First-principles data

compound  symmetry  system  theory  remark  result  measured
Ru2Ni  P-3m1  (11-20) surface, 3.9 Å film  DFT (PBEsol)  -  surface formation energy 2.94 J/m2  -
HfTiSi2(100)  Pmn21  5.6 Å thick layer  PW91  -  N(E) within ~0.2 eV of EF 0.518 states/eV per atom  -
CoNi2Al3  P-3m1  -  DFT (PBEsol)  -  N(E) within ~0.4 eV of EF 0.583 states/eV per atom  -
HfSeTe  P3m1  freestanding sheet, 1 monolayer  r²SCAN+rVV10  -  E_vac − EF 4.80 eV  -
Cd2SeTe  P3m1  -  DFT (PBEsol)  -  computed lowest direct bandgap 0.151 eV  -
LuOs3B2  P6/mmm  Ru_{Os}, substituted fraction x = 1/18  r2SCAN meta-GGA  -  substitution energy -0.32 eV  -
Au  Fm-3m  (111) surface, 11.8 Å film  SevenNet-l3i5 (machine-learned potential)  -  surface formation energy 0.73 J/m2  Au (Fm-3m): mean surface energy = 1.4 J/m² (solid-vapor)
CuGaSSe(010)  Cc  7.8 Å thick layer  r2SCAN meta-GGA  doubtful: it includes the strain energy of another functional's geometry  surface formation energy 0.46 J/m2  -
W2CSi(11-20)  P-6m2  7.4 Å thick layer  DFT (PBEsol)  -  N(E) within ~0.2 eV of EF 0.481 states/eV per atom  -
L12 Ni3Si(111)  -  8.1 Å thick layer  DFT (PBE)  -  E_vac − EF 4.96 eV  -
V2N(110)  I41/amd  5.6 Å thick layer  DFT (PBEsol)  -  mean nearest-neighbor separation 1.889 Å; vertical distance between the film's topmost and bottommost nuclei 4.261 Å; shortest interatomic contact 1.825 Å  -
InTe  -  (110) film, about 11 Å thick, with Ge for the outermost In  DFT (PBE)  doubtful  N(E) within ~0.2 eV of EF 0.426 states/eV per atom  -
L11 PtAg(11-20)  R-3m  6.9 Å thick layer  DFT (PBEsol)  doubtful  N(E) within ~0.2 eV of EF 0.572 states/eV per atom  -
In2BrI  Amm2  -  DFT (PBEsol)  -  unit-cell edge length a 4.586 Å; unit-cell parameter b 4.638 Å; c lattice constant 12.17 Å; volumetric mass density 5.602 g/cc; mean nearest-neighbor separation 3.078 Å; shortest interatomic contact 3.010 Å  -
Pt3SSe5  P3m1  -  DFT-LDA  -  N(E) within ~0.4 eV of EF 0.251 states/eV per atom  -
Ge4Si(100)  C2/m  11.6 Å thick hydrogen-passivated film  HSE06@PBE  -  conduction band minimum below the vacuum level 3.50 eV  -